Formula	Symmetry	Method	Result
Sc5N4	R-3m	HSE06+D3(BJ)	formation enthalpy -2.04 eV/atom
C3CdN6Sr2	C2/m	TPSS	electron effective mass 0.89 m_e